Calculated properties

TiAuAl [F-43m, no. 216] by mTASK -> hole mass (harmonic mean over directions) 1.428 m_e
LiAgCl2 [P-4m2, no. 115] by AM05 -> hole mass (harmonic mean over directions) 1.643 m_e, shear modulus (Hill average) 5.96 GPa, Young's modulus (Hill average) 16.65 GPa, elastic constant C11 35.68 GPa, elastic constant C12 19.73 GPa
BeCdGeS4 [I-4, no. 82] by r2SCAN (remark: doubtful) -> hole mass (harmonic mean over directions) 0.556 m_e
AlGaS2Te [Cc, no. 9] by HSE06 (remark: doubtful) -> hole mass (harmonic mean over directions) 1.713 m_e
half-Heusler HfPtGe [F-43m, no. 216] by r2SCAN+SOC -> hole mass (harmonic mean over directions) 0.283 m_e
Ba4Pd3PtTe4 [C2, no. 5] by r2SCAN -> hole mass (harmonic mean over directions) 0.171 m_e, shear modulus (Hill average) 24.52 GPa, Young's modulus (Hill average) 64.47 GPa, highest zone-centre vibration of the computed cell 160.5 cm⁻¹, energy of mixing from BaPdTe and BaPtTe in the I41md structure 1.069 meV/atom, Poisson's ratio (Hill average) 0.315
AgGaSTe [I2_12_12_1, no. 24] by r2SCAN+D3(BJ)-ATM (remark: doubtful) -> hole mass (harmonic mean over directions) 0.559 m_e
ordered Cd0.6Hg0.2Zn0.2S0.2Te0.8 [Cm, no. 8] by PBEsol (remark: doubtful: the gap is so narrow that the bands may be inverted) -> hole mass (harmonic mean over directions) 0.075 m_e